MgAgBa2 (Amm2) by PBEsol+SOC → near-Fermi-level density of states (DOS, window half-width ≈ 0.2 eV) 0.781 states/eV per atom
Cu2AuPtPd (Cm), pressure: 2.5 GPa by DFT (PBEsol) → near-Fermi-level density of states (DOS, window half-width ≈ 0.2 eV) 0.454 states/eV per atom
MgCdPt2In2 (P-4m2) by hybrid DFT (HSE06) → near-Fermi-level density of states (DOS, window half-width ≈ 0.2 eV) 0.407 states/eV per atom
NiSi (Pmmn), shear strain of +2.25% between the [001] and [010] directions by vdW-DF3-opt2 → near-Fermi-level density of states (DOS, window half-width ≈ 0.2 eV) 0.277 states/eV per atom, Fermi-surface average of v_F 5.870 10⁵ m/s
CuCo2Nb (Fm-3m), -0.75% biaxial strain parallel to (001) by DFT (r2SCAN) → near-Fermi-level density of states (DOS, window half-width ≈ 0.2 eV) 0.331 states/eV per atom, Fermi-surface average of v_F 3.441 10⁵ m/s, energy relative to the unstrained structure 0.422 meV per atom, mean in-plane normal stress in the tension-positive convention -0.717 GPa
AlWNb (Imma) by r2SCAN+rVV10 → near-Fermi-level density of states (DOS, window half-width ≈ 0.2 eV) 0.613 states/eV per atom
Ir2Ga3 (P-3m1) by hybrid DFT (HSE06) → near-Fermi-level density of states (DOS, window half-width ≈ 0.2 eV) 0.414 states/eV per atom, isotropic shear modulus μ (Hill approximation) 61.21 GPa, Young's modulus E in the Hill approximation 165.7 GPa, c11 276.2 GPa, c12 137.4 GPa, c13 136.2 GPa
MoP (P-6m2) by DFT (PBEsol) → near-Fermi-level density of states (DOS, window half-width ≈ 0.2 eV) 0.387 states/eV per atom, Fermi-surface average of v_F 6.274 10⁵ m/s, isotropic shear modulus μ (Hill approximation) 145.7 GPa, Young's modulus E in the Hill approximation 363.0 GPa, c11 366.1 GPa, c12 131.4 GPa
GaRhRuHf (F-43m), +3% biaxial strain parallel to (001) by SCAN → near-Fermi-level density of states (DOS, window half-width ≈ 0.2 eV) 0.106 states/eV per atom, energy relative to the unstrained structure 33.79 meV per atom, mean in-plane normal stress in the tension-positive convention 11.54 GPa
AlTaNb (Imma), fixed NbWAl cell by hybrid DFT (HSE06) → near-Fermi-level density of states (DOS, window half-width ≈ 0.2 eV) 0.513 states/eV per atom
InZnMo4C2 (P-6m2) by SOGGA11 → near-Fermi-level density of states (DOS, window half-width ≈ 0.2 eV) 0.614 states/eV per atom
SnHfSe4 (C2/m), fixed HfSnS4 cell by DFT (r2SCAN) → near-Fermi-level density of states (DOS, window half-width ≈ 0.2 eV) 0.145 states/eV per atom